DFT results

r2SCAN+SOC gives the orthorhombic Ir₃B₂ (010) surface (Fdd2) (6.0 Å film) a work function Φ of 5.21 eV. PBEsol predicts that a film with its surfaces parallel to the (001) planes of Ni₂AuCu₈ (about 11 Å thick (on the ordered crystal's own axes), with Li for the outermost Cu) has a work function Φ of 3.28 eV. mBEEF gives the tetragonal La₂Ni₂Ga (100) surface (P4/mbm) (10.8 Å film) a work function Φ of 2.54 eV. r²SCAN gives the rhombohedral SrCa₂Zn₂Si₂ (112̄0) surface (R3̄m) (6.3 Å film) a work function Φ of 3.45 eV. LDA predicts that the trigonal CrMoCN (112̄0) surface (P3m1) (4.2 Å film) has a work function Φ of 4.69 eV. HSE12s+SOC gives the monoclinic SnSeTe (110) surface (C2/m) (15.1 Å film) (remark: doubtful: this k-mesh is coarse for a metal) a work function Φ of 4.87 eV. LDA gives the (100) surface of V2Co2Zn (P4/mbm) (10.1 Å film) a work function Φ of 3.87 eV. TM gives the rhombohedral Ta₂NbP₃ (101̄0) surface (R32) (9.9 Å film) a work function Φ of 4.17 eV.